With r²SCAN+rVV10, we obtain for BaSn2Sb2 (I4/mmm) a plasma frequency of 4.98 eV, a rms Fermi velocity of 8.01 ×10⁵ m/s, a resistivity times mean free path of 17.6 ×10⁻¹⁶ Ω m², a lowest plasma frequency of 1.53 eV, a highest plasma frequency of 6.01 eV and a resistivity times mean free path along best axis of 12.4 ×10⁻¹⁶ Ω m².

Calculations on Rb₃Ca₂BiO₆ (C2/m, No. 12) with r²SCAN yield a shear modulus of 41.7 GPa, a Young's modulus of 105 GPa, a Poisson ratio of 0.26, a density of 5.26 g/cm³, a hydrostatic bulk modulus of 73.7 GPa and a universal anisotropy index of 0.47.

With r²SCAN+U, we obtain for Mn₃V₂O₈ (I4̄, No. 82) an effective density of valence states at 300 K of 4.3e+20 per cm³, a distance to the next valence band of its spin of 0.00 eV and a distance to the valence top of the other spin of 0.31 eV.

Calculations on Nb₄Ni₂N (Fd3̄m, No. 227) with r²SCAN yield an absorption of a small sphere in water (400 to 700 nm) of 10 μm²/μm³ and an absorption of a small sphere in water (700 to 1350 nm) of 3.8 μm²/μm³.